Calculated properties

When In substituting for Ti in BaTiO3 (Amm2) (1 in 8) is calculated with vdW-DF-C09 (remark: doubtful), the net spin magnetization integrated over the cell is 0.004 μ_B and the largest atomic spin magnetic moment is 0.001 μ_B.

When Si substituting for P (site 2 of 2) in LiTiP2O7 (P21) (1 in 8) is calculated with PBEsol (remark: doubtful: the cell isn't fully relaxed), the net spin magnetization integrated over the cell is 3 μ_B and the largest atomic spin magnetic moment is 0.617 μ_B.